rhombohedral Ag3K3Sb2 (No. 166)
functional: PET-OMat-S+D3(BJ) (machine-learned potential)
B0: 23 GPa

trigonal BaH2In2 (No. 164)
functional: HSEsol
B0: 40 GPa

CuAgZnGeS4 (I-4)
functional: GAM
B0: 54 GPa

In5PAs2Sb2 (R3m)
functional: DFT-PBEsol
B0: 51 GPa

Mg4Cu3Ga (P4/mmm)
functional: SevenNet-l3i5 (machine-learned potential)
B0: 64 GPa

cubic Cd2ScZn (No. 216)
functional: PET-OMat-S (machine-learned potential)
B0: 64 GPa

trigonal CsLaO8S2 (No. 164)
functional: DFT-PBEsol
B0: 21 GPa

tetragonal BiBrCa4Te2 (No. 139)
functional: PET-OMat-S (machine-learned potential)
B0: 32 GPa

monoclinic Al2Ga3InP6 (No. 8)
functional: DFT-PBEsol
B0: 82 GPa

Y2RuZn (P4/mmm)
functional: DFT-PBEsol
B0: 86 GPa

orthorhombic B2NiW2 (No. 71)
functional: DFT-PBEsol
B0: 349 GPa

trigonal MgSeTe2Zn2 (No. 156)
functional: DFT-PBEsol
B0: 48 GPa

tetragonal AlBGa2N4 (No. 111)
functional: DFT-PBEsol
B0: 226 GPa

Ag4SrP2 (R-3m)
functional: HISS
B0: 71 GPa

Rh2AgCu3 (P4/mmm)
functional: DFT-PBEsol
B0: 186 GPa

monoclinic CuInSn (No. 11)
functional: DFT-PBEsol
B0: 65 GPa

orthorhombic Al2As4BGa (No. 25)
functional: DFT-PBEsol
B0: 81 GPa

InAl4N3As2 (I-4m2)
functional: hybrid DFT (HSE06)
B0: 129 GPa

trigonal S5SeTaTi2 (No. 156)
functional: r2SCAN+D3(BJ)
B0: 48 GPa

orthorhombic ordered Ba0.5Sr0.25Ca0.25Te (No. 65)
functional: DFT-PBEsol
B0: 35 GPa

Si3GeC6 (Cm)
functional: MACE-MPA-0 (machine-learned potential)
remark: doubtful: it relaxed to a cell whose proportions differ from the given one's by over 8%
B0: 173 GPa

Ti2TaAl3 (Cmmm)
functional: PET-MAD-S 1.6 (machine-learned potential)
B0: 121 GPa

hexagonal PPdTi (No. 189)
functional: PET-OMat-S (machine-learned potential)
B0: 158 GPa

rhombohedral AlNZr6 (No. 148)
functional: MACE-MPA-0 (machine-learned potential)
B0: 103 GPa